| Compound | Case | Method | Remark | Result |
|---|---|---|---|---|
| gaseous C2F5 | name: pentafluoroethyl radical | G0W0@ωB97X-D3(BJ)//ωB97X-D3(BJ) | not checked against measurements | ionization energy of occupied level 20, counted from the highest, degenerate levels grouped 40.9 eV |
| gaseous InCl2(hmds) | name: (bis(trimethylsilyl)amido)dichloroindium | G0W0@ωB97X-D3(BJ)//ωB97X-D3(BJ) | not checked against measurements | ionization energy of occupied level 20, counted from the highest, degenerate levels grouped 24.6 eV; ionization energy of occupied level 21, counted from the highest, degenerate levels grouped 25.5 eV; ionization energy of occupied level 22, counted from the highest, degenerate levels grouped 25.8 eV; ionization energy of occupied level 23, counted from the highest, degenerate levels grouped 26.1 eV |
| gaseous ZnEtPh | name: ethyl(phenyl)zinc | G0W0@ωB97X-D3(BJ)//ωB97X-D3(BJ) | not checked against measurements | ionization energy of occupied level 20, counted from the highest, degenerate levels grouped 26.0 eV |